Crystal & Case & Theory & Remark & Harmonic wavenumber [cm-1] & Harmonic wavenumber with D in place of H [cm-1] \\
\hline
SiO$_{2}$ (amorphous, surface OH: 4.1 nm⁻²) & band of the Hf-N stretch of N bonded to two C and Hf (mixed with the rock of CH3 bonded to C; skeletal bend at N bonded to two C and Hf; the higher in wavenumber of 2 such; one mode per cell) at the reacting site before the step O-H* + O-Hf(NEtMe)3* → (O)2Hf(NEtMe)2* + HNEtMe (earlier: Hf(NEtMe)4 binds at O-H and loses NEtMe as HNEtMe), 1.5 nm² cell & r2SCAN+rVV10 & such values missed their lab check in r2SCAN+rVV10; one small patch, and a learned potential made the glass & 584 & 507 \\